Computed values

When the reaction Ru(CH2CHCHCH2)(PhEt)* → Ru(CH2CHCHCH2)* + PhEt* on Ru(0001) precovered with 7.5 H per nm² (1.59 nm² cell, PhEt: ethylbenzene) is calculated with optB88-vdW//rev-vdW-DF2 (remark: the same calculation in rev-vdW-DF2 missed its lab check on clean surfaces' barriers; the barrier may be far too high, as the path may not begin at the reactant's lowest pose), the activation barrier relative to the adsorbed reactant is 0.35 eV, the apparent activation barrier, referenced to the gas-phase reactant is -2.69 eV and the coverage-induced shift of the transition-state energy from its clean-surface value, both relative to the gas phase is 0.45 eV. When PF* + * → F* + P* on Mo(110), with * a surface site is calculated with optB88-vdW//rev-vdW-DF2 (remark: the same calculation in rev-vdW-DF2 missed its lab check), the activation barrier relative to the adsorbed reactant is 0.48 eV. When AlH3(N(CH3)3)* → AlH3* + N(CH3)3* on the Rh(111) surface is calculated with optB88-vdW//rev-vdW-DF2 (remark: the same calculation in rev-vdW-DF2 missed its lab check; it probably has a faster way to split), the activation barrier relative to the adsorbed reactant is 1.45 eV and the apparent activation barrier, referenced to the gas-phase reactant is -2.38 eV.